First-principles data

- Li3Mn4NiO8 (#12): PBE+U a 10.28 Å, b-axis lattice constant 6.106 Å, cell parameter along the c axis 6.116 Å, lattice parameter β (conventional cell) 126.4 °